{"compound": "WMo3N4", "space_group": "#187", "method": "PET-MAD-S 1.6 (machine-learned potential)", "lowest optical-branch frequency at the BZ center (negative for an imaginary mode) [cm⁻¹]": 97.15}